{"formula": "bare (110) face of molybdenum", "case": "full inhibitor layer of thiophene (bound by thiophene → C4H4S*), 1.54 nm² cell, 2.6 molecules per nm²", "xc": "r²SCAN+rVV10", "remark": "a denser layer of further products may form", "average C-Mo bond length to the surface [angstrom]": 2.32, "average S-Mo bond length to the surface [angstrom]": 2.46, "mean Bader (QTAIM) charge of a molecule's largest adsorbed fragment [e]": -1.70, "change in cell dipole moment relative to the uninhibited surface, positive with the positive end outward [e Å]": 0.81}